Computed values

Calculations on PdPt4Zn2 [R-3m] with r2SCAN yield an unscreened intraband plasma energy of 6.45 eV, a smallest principal Drude plasma energy ħω_p of 3.45 eV, a ħω of the lowest plasmon of 22.84 eV, a −ε′/ε″ (633 nm) of 0.57, a solar absorptance α_s (opaque) of 29 % and a daylight transmittance of a 10 nm film of 24 %.
Calculations on Sr3Rh2Pd2As4 [P-3m1] with r2SCAN yield an unscreened intraband plasma energy of 4.39 eV, a smallest principal Drude plasma energy ħω_p of 0.33 eV, a ħω of the lowest plasmon of 14.05 eV, a solar absorptance α_s (opaque) of 49 %, a daylight transmittance of a 10 nm film of 43 % and a width of the hyperbolic frequency range of 0.37 eV.